With DD-PBE0 on HSE06 geometries, we obtain for the Cu<sub>i</sub>–Sn<sub>Hf</sub> complex in monoclinic HfO<sub>2</sub> (charge +2, spin 1/2, about C1 symmetry, nucleus: Cu with 4 O at 1.90 to 1.93 Å, 1 Sn at 2.53 Å and 1 Hf at 2.56 Å, part of the defect and with the most spin) a Voronoi atomic spin population ρ of 0.632 electrons.